With r²SCAN+rVV10, we obtain for Re2NS2Cl11 (space group C2/c) an electrons per atom (filled shells, Cl 3p) of 5.3 and a band centre from the valence band top (filled shells, Cl 3p) of -2.92 eV.
Calculations on CaZnP2O7 (space group P21/c) with DFT-r2SCAN yield an electrons per atom (filled shells, Zn 3d) of 10, a band centre from the valence band top (filled shells, Zn 3d) of -3.83 eV, an electrons per atom (filled shells, P 3p) of 1.1, a band centre from the valence band top (filled shells, P 3p) of -5.25 eV, an electrons per atom (filled shells, O 2p) of 5.1 and a band centre from the valence band top (filled shells, O 2p) of -2.87 eV.
With DFT-r2SCAN, we obtain for Ba3Pt8Zn (space group R3m) an electrons per atom (filled shells, Ba 5p) of 6.0, a band centre from the Fermi level (filled shells, Ba 5p) of -12.94 eV, an electrons per atom (filled shells, Pt 5d) of 9.1, a band centre from the Fermi level (filled shells, Pt 5d) of -2.78 eV, an electrons per atom (filled shells, Zn 3d) of 10 and a band centre from the Fermi level (filled shells, Zn 3d) of -6.99 eV.
With DFT-r2SCAN, we obtain for Ta2CuSi (space group Amm2) an electrons per atom (filled shells, Ta 5d) of 4.2, a band centre from the Fermi level (filled shells, Ta 5d) of -2.40 eV, an electrons per atom (filled shells, Cu 3d) of 9.6, a band centre from the Fermi level (filled shells, Cu 3d) of -4.12 eV, an electrons per atom (filled shells, Si 3p) of 3.1 and a band centre from the Fermi level (filled shells, Si 3p) of -3.99 eV.
With DFT-r2SCAN, we obtain for Ba4AgTi3O12 (space group Im-3m) an electrons per atom (filled shells, Ag 4d) of 8.9, a band centre from the Fermi level (filled shells, Ag 4d) of -4.99 eV, an electrons per atom (filled shells, Ba 5p) of 5.9, a band centre from the Fermi level (filled shells, Ba 5p) of -10.19 eV, an electrons per atom (filled shells, Ti 3d) of 2.0 and a band centre from the Fermi level (filled shells, Ti 3d) of -2.96 eV.
Calculations on CrPd9Al2 (space group P4/mmm) with DFT-r2SCAN yield an electrons per atom (filled shells, Cr 3d) of 4.8, a band centre from the Fermi level (filled shells, Cr 3d) of -1.86 eV, an electrons per atom (filled shells, Pd 4d) of 9.3, a band centre from the Fermi level (filled shells, Pd 4d) of -2.85 eV, an electrons per atom (filled shells, Al 3p) of 1.9 and a band centre from the Fermi level (filled shells, Al 3p) of -3.96 eV.
Calculations on LiTl2CmCl6 (space group P-1) with r²SCAN+rVV10 yield an electrons per atom (filled shells, Tl 6s) of 2.0, a band centre from the valence band top (filled shells, Tl 6s) of -2.77 eV, an electrons per atom (filled shells, Tl 6p) of 0.6, an electrons per atom (filled shells, Cm 6d) of 1.7, an electrons per atom (filled shells, Cm 5f) of 7.1 and a band centre from the valence band top (filled shells, Cm 5f) of -1.15 eV.
Calculations on ordered W0.5Mo0.5NiP2 (space group P-6m2) with DFT-r2SCAN yield an electrons per atom (filled shells, W 5d) of 5.2, a band centre from the Fermi level (filled shells, W 5d) of -3.87 eV, an electrons per atom (filled shells, Mo 4d) of 5.5, a band centre from the Fermi level (filled shells, Mo 4d) of -3.59 eV, an electrons per atom (filled shells, Ni 3d) of 8.8 and a band centre from the Fermi level (filled shells, Ni 3d) of -3.14 eV.